DFT results

DFT (PBEsol) predicts that rhombohedral ordered Zr0.2Ti0.8N [#166] has an average DOS within approximately ±0.2 eV of the Fermi level of 0.391 states/eV per atom.

DFT-LDA predicts that rhombohedral Al4 Ni1 [#166] has an average DOS within approximately ±0.2 eV of the Fermi level of 0.368 states/eV per atom.

DFT (PBE) gives BP [Fm-3m] an average DOS within approximately ±0.2 eV of the Fermi level of 0.376 states/eV per atom, an average Fermi velocity of 11.09 10⁵ m/s and a relative energy vs. the sphalerite-type polymorph of 1067 meV atom⁻¹.

DFT (PBE) gives orthorhombic Al2 Cu1 Ni1 [#44] ([001] axis strained uniaxially by -0.5%) an average DOS within approximately ±0.2 eV of the Fermi level of 0.381 states/eV per atom and an average Fermi velocity of 6.647 10⁵ m/s.

DFT (PBE) predicts that rhombohedral Cu1 F6 Sn1 [#148] has an average DOS within approximately ±0.2 eV of the Fermi level of 0.511 states/eV per atom, a spin polarization near E_F of -100 % and a maximum local spin moment of 0.757 Bohr magnetons.

DFT (PBE) predicts that cubic In [#229] has an average DOS within approximately ±0.2 eV of the Fermi level of 0.495 states/eV per atom, an elastic tensor component C11 of 35.31 GPa, an elastic tensor component C12 of 36.81 GPa and an elastic tensor component C44 of 8.96 GPa.

LAK gives orthorhombic Hf3 Si4 W1 [#25] an average DOS within approximately ±0.2 eV of the Fermi level of 0.431 states/eV per atom.

DFT (PBE) predicts that orthorhombic Hf1 Si1 [#65] has an average DOS within approximately ±0.2 eV of the Fermi level of 0.470 states/eV per atom and an average Fermi velocity of 4.969 10⁵ m/s.

SCAN predicts that TaTiRu3Co3 [P4mm] (-3% biaxial strain in the (001) plane) has an average DOS within approximately ±0.2 eV of the Fermi level of 1.089 states/eV per atom.

DFT-LDA gives rhombohedral Co3 Ni1 Si4 [#146] an average DOS within approximately ±0.2 eV of the Fermi level of 0.397 states/eV per atom.

DFT (PBE) predicts that ZrGe2 [Cmcm] (+3.6% uniaxial strain along [100], other dimensions held) has an average DOS within approximately ±0.2 eV of the Fermi level of 0.269 states/eV per atom.

DFT (PBEsol) predicts that hexagonal C2 Ge1 Ti4 Zn1 [#187] ((10-10) biaxial strain, ε = +2%) has an average DOS within approximately ±0.2 eV of the Fermi level of 0.513 states/eV per atom.

DFT (PBEsol) gives orthorhombic ordered Ta0.5Nb1.5CN [#25] (biaxially strained by +1.5% in the (001) plane, cell otherwise fixed) an average DOS within approximately ±0.2 eV of the Fermi level of 0.558 states/eV per atom, an elastic strain energy of 11.92 meV atom⁻¹ and a ⟨σ_∥⟩ (tension positive) of 11.50 GPa.

AM05 predicts that rhombohedral Fe1 Ni2 Pd1 [#160] ([0001] axis strained uniaxially by -3%) has an average DOS within approximately ±0.2 eV of the Fermi level of 1.279 states/eV per atom, an average Fermi velocity of 2.468 10⁵ m/s, a spin polarization near E_F of -72.04 % and a maximum local spin moment of 2.773 Bohr magnetons.

revPBE predicts that monoclinic Bi1 Pb1 Zn2 [#6] has an average DOS within approximately ±0.2 eV of the Fermi level of 0.409 states/eV per atom and an average Fermi velocity of 9.377 10⁵ m/s.

DFT-LDA gives orthorhombic C3 Cr1 Ta2 [#71] an average DOS within approximately ±0.2 eV of the Fermi level of 0.543 states/eV per atom, a spin polarization near E_F of 30.07 % and a maximum local spin moment of 1.610 Bohr magnetons.

r2SCAN meta-GGA predicts that hexagonal Fe2 Si1 [#194] (remark: doubtful: the average over energy may be far from the value at the Fermi level itself, and can even change the other way) has an average DOS within approximately ±0.2 eV of the Fermi level of 0.730 states/eV per atom and a spin polarization near E_F of -51.53 %.

DFT-LDA predicts that monoclinic As1 Mn1 Te3 [#12] (lattice parameters set to MnPTe3 values) has an average DOS within approximately ±0.2 eV of the Fermi level of 0.469 states/eV per atom and a maximum local spin moment of 3.016 Bohr magnetons.

DFT (PBEsol) gives monoclinic ordered Zr0.25Ti0.75Si0.75Ge0.25 [#6] ((001) biaxial strain, ε = -1.6%) an average DOS within approximately ±0.2 eV of the Fermi level of 0.301 states/eV per atom, an elastic strain energy of 7.084 meV atom⁻¹ and a ⟨σ_∥⟩ (tension positive) of -4.505 GPa.

PBE+SOC predicts that dhcp Co [P63/mmc] has an average DOS within approximately ±0.2 eV of the Fermi level of 0.892 states/eV per atom, an average Fermi velocity of 3.044 10⁵ m/s and a maximum local spin moment of 1.658 Bohr magnetons. When Co (phase not stated) is measured, the ordered moment is 1.71 μB (for Co, net of 3d and 4s parts, neutron diffraction).

DFT-LDA gives monoclinic Co1 Fe3 Pt3 [#8] an average DOS within approximately ±0.2 eV of the Fermi level of 1.044 states/eV per atom, a spin polarization near E_F of -41.12 % and a maximum local spin moment of 2.713 Bohr magnetons.

LAK predicts that monoclinic Ir1 Si4 Ti3 [#6] has an average DOS within approximately ±0.2 eV of the Fermi level of 0.467 states/eV per atom.

r²SCAN+D4 predicts that AuGaSSe [P-6m2] (on the lattice of InGaSSe) has an average DOS within approximately ±0.2 eV of the Fermi level of 0.347 states/eV per atom.

DFT (PBE) gives tetragonal Al3 Co1 Cu1 [#107] ((001) biaxial strain, ε = +1%) an average DOS within approximately ±0.2 eV of the Fermi level of 0.380 states/eV per atom, an elastic strain energy of 1.168 meV atom⁻¹ and a ⟨σ_∥⟩ (tension positive) of 1.345 GPa.